UBi2O6 (P-3m1), (11-20) surface plane, 5.8-Å-thick slab by r2SCAN meta-GGA => surface energy 0.45 J m-2
Ni2AuIn (I-4m2), (100) surface plane, 7.6-Å-thick slab by MACE-MPA-0 (machine-learned potential) => surface energy 1.35 J m-2
YHOSe (P21/m), (110) surface plane, 12.5-Å-thick slab by r2SCAN meta-GGA => surface energy 0.97 J m-2
VNi2Al (Fm-3m), (110) surface plane, 8.1-Å-thick slab by DFT-LDA (remark: doubtful: it includes the strain energy of another functional's geometry) => surface energy 2.28 J m-2
SrAu2AgZn2 (P-3m1), (10-10) surface plane, 3.9-Å-thick slab by DFT (PBEsol) => surface energy 1.08 J m-2
Sc4ZrPd5 (P4/mmm), (110) surface plane, 6.8-Å-thick slab by DFT (PBEsol) => surface energy 1.36 J m-2
KTlSe3 (Cmc21), (110) surface plane, 12.0-Å-thick slab by r2SCAN meta-GGA => surface energy 0.20 J m-2
Fe2Co2Ge (R-3m), (0001) surface plane, 4.1-Å-thick slab by DFT-LDA (remark: doubtful: it includes the strain energy of another functional's geometry) => surface energy 2.88 J m-2
Mg3La4Y (P4/mmm), (110) surface, 10.9 Å film by HSEsol (remark: doubtful: it includes the strain energy of another functional's geometry) => surface energy 0.87 J m-2
BaPtBi (P63/mmc), (11-20) surface, 7.0 Å film by r2SCAN meta-GGA => surface energy 0.76 J m-2
Ni4ZnO5 (C2/m), (100) surface, 12.8 Å film by rigid-ion Morse (force field) (remark: not the ground state) => surface energy 2.96 J m-2
anti-rutile dititanium nitride, (101) surface plane, 5.1-Å-thick slab by N12 (remark: doubtful: it includes the strain energy of another functional's geometry) => surface energy 2.64 J m-2